* SnTi₂O₆ (C2/m, monoclinic): DFT-r2SCAN magnetic moment 0.00 Bohr magnetons per atom
* CdHf (P4/nmm, tetragonal): r²SCAN+rVV10 magnetic moment 0.00 Bohr magnetons per atom
* palmierite-type Nb₂Ba₃O₈: DFT-HSE06 magnetic moment 0.00 Bohr magnetons per atom
* Cu₃GdBa₂O₆ (P4/mmm, tetragonal): r²SCAN+U magnetic moment 0.00 Bohr magnetons per atom
* FeTi₂O₁₀P₂ (P2₁/c, monoclinic): r²SCAN+U (remark: the magnetic order is undecided) magnetic moment 0.27 Bohr magnetons per atom
* HgCu₂Nd₂ (Cmmm, orthorhombic): DFT-r2SCAN (remark: 4f moments left out) magnetic moment 0.00 Bohr magnetons per atom
* WC-type NbN (P6̄m2, hexagonal): DFT-r2SCAN magnetic moment 0.00 Bohr magnetons per atom
* SrCo4O8 (C2/m): r²SCAN+U magnetic moment 0.00 Bohr magnetons per atom